Computed values

| Compound | Space group | Functional | Theoretical direct gap Eg^dir [eV] |
|---|---|---|---|
| magnesium aluminate spinel | Fd3̄m | HSE06 hybrid DFT | 7.19 |